Computed values

Formula, Symmetry, Method, Result
RbF·2H₂O, No. 26, r²SCAN+rVV10, mean Bader basin volume (Rb) 27.2 Å³; mean Bader basin volume (O) 21.7 Å³; mean Bader basin volume (H) 1.8 Å³; mean Bader basin volume (F) 16.3 Å³
Br₆FLi₄Mo, No. 216, r²SCAN+U+rVV10, formation energy -1.62 eV/atom
lanthanum yttrium palladium silicide (LaYPd₄Si₄), No. 123, DFT (r2SCAN), formation energy -0.96 eV/atom
hexagonal Ni2In, P63/mmc, DFT (r2SCAN), permittivity at 633 nm (ε1) -4.4; permittivity at 633 nm (ε2) 11
P5N5Br10, P-1, r²SCAN+rVV10, electron density of states mass 3.2 m_e; effective density of conduction states at 300 K 1.5e+20 per cm³; distance to the next conduction band 0.01 eV; hole mass 6.6 m_e; hole density of states mass 5.6 m_e; effective density of valence states at 300 K 3.4e+20 per cm³
La-Pd-Sn compound La₅PdSn₂, No. 55, DFT (r2SCAN), field gradient Vzz (Pd) 6.34 ×10²¹ V/m²; field gradient's asymmetry (Pd) 0.81; quadrupole coupling size (Pd) 101 MHz; highest NQR line (Pd) 27.6 MHz; field gradient Vzz (Sn) -5.14 ×10²¹ V/m²; field gradient's asymmetry (Sn) 0.82
Pd-Cu-Ag compound Pd₂CuAg₆, No. 12, DFT (r2SCAN), colour CIELAB (L*) 83; colour CIELAB (a*) 1; colour CIELAB (b*) 6; colour CIELAB (C*) 6
potassium cerium copper sulfide (K₂CeCu₂S₄), No. 12, DFT (r2SCAN), calculated least direct gap 0.42 eV
Ba-Au-Bi compound Ba₂Au₇Bi, No. 115, hybrid DFT (HSE06), calculated band gap 0.00 eV
stannous sulfide, No. 38, r²SCAN+rVV10, permittivity at 633 nm (ε1) 22; permittivity at 633 nm (ε2) 12
Ti-V-Co compound Ti₄VCo₅, No. 123, DFT (r2SCAN), absorption of a small sphere in water (400 to 700 nm) 7.3 μm²/μm³; absorption of a small sphere in water (700 to 1350 nm) 5.3 μm²/μm³
Mg-Ga compound Mg₅Ga, No. 38, DFT (r2SCAN), interband ε2 (0.5 eV) 101; interband ε2 (0.75 eV) 115; interband ε2 (1 eV) 102; interband ε2 (1.25 eV) 57; interband ε2 (1.5 eV) 33; interband ε2 (2 eV) 15
AgIn₃La₂Pd₂Y, No. 38, DFT (r2SCAN), unscreened plasma energy of free electrons 3.25 eV; least unscreened plasma energy over polarisations 2.24 eV; lowest plasmon 11.70 eV; plasmonic quality −ε1/ε2 at 633 nm 0.02; sunlight absorbed by an opaque piece 43 %; daylight through a 10 nm film 24 %
MgSO4, I-4, hybrid DFT (HSE06), calculated band gap 7.49 eV
Hf-Pd-Cu-Al compound Hf₂PdCu₃Al₂, No. 156, DFT (r2SCAN), states at Fermi level with spin-orbit coupling 0.30 per eV per atom
LiScGeS3, P21/m, r²SCAN+rVV10, energy above hull 37 meV/atom; cohesive energy 4.61 eV/atom; density 3.12 g/cm³